Simulation summary

According to PBEsol, GaTl$_2$InSe$_4$ (P2/m, No. 10) (+1% biaxial strain in the (001) plane) has a volume per atom of 25 Å^3/atom.